Formula	Symmetry	System	experiment	Functional	Result
Pd5TeTl	P4/mmm, #123	-	-	r2SCAN+rVV10	density 11.56 g/cm³; cohesive energy 4.07 eV/atom; states at Fermi level 0.435 per eV per atom
AlBa3LaO8Ti	Pc, #7	-	-	DFT-r2SCAN	volume 16.5 Å³ per atom
Al4BaSnTe8	C2, #5	-	-	PBE0	volume 34.0 Å³ per atom
(100)-oriented trirutile O6Ta2Zn surface	-	-	-	DFT-r2SCAN	surface energy 1.10 J/m²
Cu2Si2Sr	I4/mmm, #139	-	-	isotropic Eliashberg theory in r2SCAN	superconducting temperature by isotropic Eliashberg theory 0.0 K
CsTi6Ge6Te6	Fmmm	-	-	DFT-r2SCAN	bulk modulus 33 GPa
(001)-oriented GaTaZn2 surface	P4/mmm, #123	-	-	DFT-r2SCAN	surface energy 1.80 J/m²
Al2O3	R-3	temperature: 300	Al2O3 (hexagonal, R-3c): thermal conductivity = 30 W/(m K)	Boltzmann equation in PET-MAD, on a structure that the potential relaxed and DFT didn't	mean lattice thermal conductivity at 300 K by the Boltzmann equation in a learned potential 12.26 W/(m K); lattice thermal conductivity in its best direction at 300 K by the Boltzmann equation in a learned potential 12.83 W/(m K); lattice thermal conductivity in its worst direction at 300 K by the Boltzmann equation in a learned potential 11.10 W/(m K); ratio of the best direction's lattice thermal conductivity to the worst's at 300 K by the Boltzmann equation in a learned potential 1.16; mean lattice thermal conductivity with one isotope of each element at 300 K by the Boltzmann equation in a learned potential 12.26 W/(m K); mean width of the phonons, as a share of their frequency, at 300 K by the Boltzmann equation in a learned potential 1.75 %